First-principles data

According to DFT (PBEsol), a single Cu adatom on Mo(110) with In in a quarter of its top layer (remark: not checked against measurements; the added element's arrangement is assumed) has a ΔE_hop, easy direction of 0.745 eV.
According to DFT (PBEsol), a single Pd adatom on one layer of pseudomorphic Pd on Ru(0001) (remark: not checked against measurements; the added element's arrangement is assumed) has a ΔE_hop, easy direction of 0.092 eV.
According to RPBE, a single Si atom adsorbed on W(110) (remark: the same calculation in r2SCAN+rVV10 missed its lab check on barriers) has a ΔE_hop, easy direction of 0.756 eV.
According to r²SCAN+rVV10, a single Ru adatom on two layers of pseudomorphic Ru on Cu(111) (remark: not checked against measurements; the adatom is partly embedded, or the surface buckles under it; probably depends on the cell's size; functionals disagree on its spin; the slab's magnetism may be an artefact; the added element's arrangement is assumed) has a ΔE_hop, easy direction of 0.421 eV.
According to RPBE, a single Mo atom adsorbed on Al(111) (remark: the same calculation in r2SCAN+rVV10 missed its lab check on barriers; a lower route may have been missed; a lower site may have been missed; functionals disagree on its spin) has a ΔE_hop, easy direction of 0.224 eV and an exchange-mechanism migration barrier of the adatom at the surface of 0.136 eV.
According to r²SCAN+rVV10, an isolated Ru adatom on Co(0001) with 25% Zn in the top layer (remark: not checked against measurements; the added element's arrangement is assumed) has a ΔE_hop, easy direction of 0.837 eV and an exchange-mechanism migration barrier of the adatom at the surface of 1.451 eV.
At the DFT (PBEsol) level, one Cu adatom on 0.25 ML Cl/Rh(111) (remark: not checked against measurements; the adatom is metastable, as it's lower once it enters or rearranges the surface; it may sink or react before it hops; the added element's arrangement is assumed) shows a ΔE_hop, easy direction of 0.397 eV.
At the r²SCAN+rVV10 level, a single H atom adsorbed on the pristine β-Si3N4(0001) surface (remark: this method missed its lab check on barriers; the surface is metastable, as it has a lower form) shows a ΔE_hop, easy direction of 2.266 eV.
According to rev-vdW-DF2, a single Co adatom on monolayer h-BN (remark: the same calculation in r2SCAN+rVV10 missed its lab check on barriers) has a ΔE_hop, easy direction of 0.118 eV.
According to r²SCAN+rVV10, a single C atom adsorbed on Ag(111) (remark: this method missed its lab check on barriers) has a ΔE_hop, easy direction of 0.164 eV.
According to RPBE, a single Rh adatom on a pseudomorphic monolayer Rh film on Ir(111) (remark: not checked against measurements; functionals disagree on its spin; the added element's arrangement is assumed) has a ΔE_hop, easy direction of 0.135 eV.
According to DFT (PBEsol), an isolated Cu adatom on Ta(110) with 25% Co in the top layer (remark: not checked against measurements; the added element's arrangement is assumed) has a ΔE_hop, easy direction of 0.662 eV and an exchange-mechanism migration barrier of the adatom at the surface of 0.764 eV.
At the rev-vdW-DF2 level, an adsorbed Ir monomer on clean W2N(001) in the tetragonal β-Mo2N-type phase (remark: the same calculation in r2SCAN+rVV10 missed its lab check on barriers; the adatom is metastable, as it's lower once it enters or rearranges the surface; the surface is metastable, as it has a lower form) shows a ΔE_hop, easy direction of 1.519 eV and an activation energy for adatom hopping in the second easiest direction of 1.565 eV.
At the RPBE level, an isolated Ir adatom on the bare TaC(100) surface (remark: the same calculation in r2SCAN+rVV10 missed its lab check on barriers) shows a ΔE_hop, easy direction of 0.601 eV.
According to rev-vdW-DF2, one Pd atom adsorbed on Si(111) with each topmost Si atom capped by a single H (remark: the same calculation in r2SCAN+rVV10 missed its lab check on barriers; it lies within the top layers, so is no ordinary adatom) has a ΔE_hop, easy direction of 0.383 eV.
At the r²SCAN+rVV10 level, an adsorbed Au monomer on clean NiSi(010) (Miller indices referred to the Pnma cell with shortest edge b) (remark: this method missed its lab check on barriers; the thin slab distorts; the surface is metastable, as it has a lower form) shows a ΔE_hop, easy direction of 0.160 eV.
According to DFT (PBEsol), a single Mo adatom on one pseudomorphic layer of Ag grown on Pt(111) (remark: not checked against measurements; the added element's arrangement is assumed) has a ΔE_hop, easy direction of 0.045 eV.
According to rev-vdW-DF2, a single Fe adatom on a MoS2 monolayer (remark: the same calculation in r2SCAN+rVV10 missed its lab check on barriers) has a ΔE_hop, easy direction of 0.771 eV.
According to r²SCAN+rVV10, a single F adatom on Ni(111) (remark: this method missed its lab check on barriers) has a ΔE_hop, easy direction of 0.212 eV.
At the DFT (PBEsol) level, a single Mg adatom on the Mg(0001) surface (remark: the same calculation in r2SCAN+rVV10 missed its lab check on barriers) shows a ΔE_hop, easy direction of 0.015 eV.
At the RPBE level, an isolated F adatom on clean, distorted cubic TaN(100) (remark: the same calculation in r2SCAN+rVV10 missed its lab check on barriers; a soft, vacancy-free slab, unlike the real crystal) shows a ΔE_hop, easy direction of 0.957 eV and an activation energy for adatom hopping in the second easiest direction of 1.162 eV.
According to rev-vdW-DF2, a Nb monomer on the bare TiN(111) surface with Ti termination (remark: the same calculation in r2SCAN+rVV10 missed its lab check on barriers; the program warned about an electronic state) has a ΔE_hop, easy direction of 0.195 eV.
At the HSE06//r²SCAN+rVV10 level, a single Ru adatom on bare InAs(110) (remark: the same calculation in r2SCAN+rVV10 missed its lab check on barriers; the adatom is metastable, as it's lower once it enters or rearranges the surface; it may sink or react before it hops; functionals disagree on its spin) shows a ΔE_hop, easy direction of 0.685 eV.
According to rev-vdW-DF2, an isolated Mo adatom on the bare NiAl(110) surface (remark: the same calculation in r2SCAN+rVV10 missed its lab check on barriers; functionals disagree on its spin) has a ΔE_hop, easy direction of 0.776 eV and an activation energy for adatom hopping in the second easiest direction of 0.822 eV.